## a free-standing (011) film of 8 cation layers cut from polar orthorhombic (Pca21) Hf0.5Zr0.5O2, polar axis c, Hf and Zr in alternate planes, 1×2 cell, with 3 × (F⁻ added on the positive face and O replaced by F on the negative face) per 75 Å² cell
r²SCAN+rVV10 results
remark: not checked against measurements; includes the effect of the field from its faces' net charge
excess normal force per unit width per face along the 5.25 Å cell edge (positive in tension): -0.61 N/m
half the slab's total excess 2D stress perpendicular to the 5.25 Å lattice vector (tensile positive): 3.81 N/m
per-face excess shear stress magnitude along the 5.25 Å cell vector: 0.32 N/m